Simulation summary

crystal, system, method, remark, result
the aqueous equilibrium [Pt(H2O)4]²⁺ + NO3⁻ ⇌ [Pt(NO3)(H2O)3]⁺ + H2O, "ligand, in any protonation state: nitrate", LC-ωPBE-D3(BJ)/SMD//B3LYP-D4 with no outer waters, the same calculation in ωB97M-V/SMD missed its lab check; the method's mean absolute error on like measurements is 8.8 log units, log10 of the binding constant at 25 °C 4.0
Mo(110)-(2×1) with 0.5 ML of O in threefold hollow sites, "S atom (bonded to H and C, and to Mo of the surface; donating an H bond to O) of intact adsorbed MeSH, at a coverage of 0.89/nm²", r2SCAN ΔSCF on r2SCAN+rVV10 geometries, "its lab check passed, but had no case like this; at best metastable, as a reacted form is lower", "core-level S 2p3/2 binding energy (from the Fermi level, calibrated to one measured line) 163.80 eV"
the gas-phase ion-pair formation e⁻ + CrOBr2 → CrBr2⁺ + O⁻ + e⁻, -, B2GP-PLYP-D3(BJ)//ωB97X-D3(BJ), not checked against measurements; spin-contaminated, thermochemical threshold energy at 0 K 12.76 eV
"(001)-stacked superlattice of MgO and BeO, both in the sodium chloride structure", "2/2 cation-plane stacking, zero stress, P4/nmm symmetry", r2SCAN+rVV10, "not checked against measurements; the rock-salt cell is probably only metastable; the structure is a saddle, not a minimum", calculated band gap 6.1 eV
amorphous InGaZnO4 with a low mass density of 5.53 g cm⁻³, "Ga atom (bonded to 4 O; 2.08 Å from the defect) at an O vacancy (charge +2; the missing O was bonded to 1 In, 2 Ga and 1 Zn; nearest metals Ga at 2.1 Å, Ga at 2.2 Å, In at 2.5 Å, Zn at 2.8 Å and Ga at 3.7 Å)", HSE06 on r2SCAN geometries, such values missed their lab check; a learned potential made the glass, quadrupole coupling C_Q of ⁷¹Ga 25.7 MHz
reaction Ru(CH2CHCH2)2(cod)* → Ru(cyclo[CCH2CH2CHCHCH2CH2CH])(CH2CHCH2)2* + H* on Ru(0001), "cod: 1,5-cyclooctadiene", harmonic transition-state theory on RPBE//rev-vdW-DF2, "it probably has a faster way to split; the reactant is unbound in this method, so this means little", log10 of the forward rate constant in s⁻¹ (200 °C) 2.0; log10 of the forward rate constant in s⁻¹ (300 °C) 3.9; log10 of the forward rate constant in s⁻¹ (400 °C) 5.2
OH* dissociation to H* and O* on the Ir(111) surface, -, r2SCAN+rVV10//rev-vdW-DF2, the same calculation in rev-vdW-DF2 missed its lab check, activation barrier from the adsorbed reactant 1.03 eV
the aqueous oxidation of the Si-H bond of Si(SiH3)2F-H (a cluster model of silicon) by H2O2 with HF, "3 further explicit waters, etchant at 1 mol/L, its parts already together, one-step oxidation", LC-ωPBE-D3(BJ)/SMD//B3LYP-D4, this method missed its lab check, "Gibbs energy barrier at 25 °C (largest rise from the reactants or any minimum reached first) 120.5 kJ/mol; log10 of the Eyring rate per bond in s⁻¹ (25 °C, 1 mol/L of preassociated etchant) -8.3"